Formula	Symmetry	Case	Theory	Remark	Result
MgYAuIn	#216	-	DFT-LDA	-	DOS within ~0.2 eV of E_F 0.348 states/eV per atom; Fermi velocity averaged over the Fermi surface 8.244 10⁵ m/s
HfTa2Nb2N5	I4/mmm	-	DFT (PBEsol)	-	DOS within ~0.2 eV of E_F 0.359 states/eV per atom
Ag3Bi	#221	-	optB88-vdW	-	DOS within ~0.2 eV of E_F 0.309 states/eV per atom
YAlGe	#63	-	DFT (PBEsol)	-	DOS within ~0.2 eV of E_F 0.263 states/eV per atom
Cd2SSe	R-3m	+0.8% biaxial strain in the (0001) plane	DFT (PBEsol)	doubtful: the average over energy may be far from the value at the Fermi level itself, and can even change the other way	DOS within ~0.2 eV of E_F 0.130 states/eV per atom
ZnZr2	#139	-	DFT (PBEsol)	-	DOS within ~0.2 eV of E_F 1.127 states/eV per atom; Fermi velocity averaged over the Fermi surface 3.014 10⁵ m/s
rhombohedral elemental bismuth	#166	ε_[1-100] = +1.5%, uniaxial	PW91	doubtful	DOS within ~0.2 eV of E_F 0.073 states/eV per atom
HfZrVSe6	P3m1	-	DFT (PBEsol)	-	DOS within ~0.2 eV of E_F 0.332 states/eV per atom; spin polarisation of the electronic states near the Fermi level 60.33 %; largest atomic spin magnetic moment 1.435 μB
Mn2Fe3Co3	#25	ε_[100] = +2.4%, uniaxial	r2SCAN meta-GGA	-	DOS within ~0.2 eV of E_F 1.007 states/eV per atom; spin polarisation of the electronic states near the Fermi level -49.59 %; largest atomic spin magnetic moment 2.956 μB
LiSi2	#164	-	PBE+SOC	-	DOS within ~0.2 eV of E_F 0.391 states/eV per atom; Fermi velocity averaged over the Fermi surface 5.552 10⁵ m/s
ScMnNi4In2	#166	(0001) in-plane biaxial strain of +1.5%	DFT (PBE)	-	DOS within ~0.2 eV of E_F 0.630 states/eV per atom; spin polarisation of the electronic states near the Fermi level -22.52 %; largest atomic spin magnetic moment 3.653 μB; strain-induced change in total energy 4.942 meV per atom; mean biaxial stress (tension positive) 3.568 GPa
Sr2TiTaO6	#123	ε_[100] = -1.5%, uniaxial	DFT (PBE)	-	DOS within ~0.2 eV of E_F 0.217 states/eV per atom; strain-induced change in total energy 3.101 meV per atom; tension-positive uniaxial stress -5.066 GPa